Calculated properties

amorphous InGaZnO4 of low density (5.53 g/cm³), O atom (bonded to 1 Ga and 3 Zn; 3.64 Å from the defect) at an O vacancy holding two H (charge +2; as one H on metal and a hydroxyl; the missing O was bonded to 1 Ga and 2 Zn; nearest metals Ga at 2.1 Å, Zn at 2.2 Å, Zn at 2.5 Å, Zn at 3.3 Å and Ga at 3.9 Å) by DFT (r2SCAN) (remark: such values missed their lab check; a learned potential made the glass) → electric quadrupole coupling constant C_Q of the O-17 nucleus 2.00 MHz, asymmetry ηQ of the quadrupole coupling tensor 0.61